[r2SCAN+rVV10] KInSn2Se6 (P1, #1): density = 4.64 g/cm³, energy above competing phases = 27 meV/atom, cohesive energy = 3.35 eV/atom
[PBE] Au2TiIn (Fm-3m): net magnetic moment = 0.00 μB per atom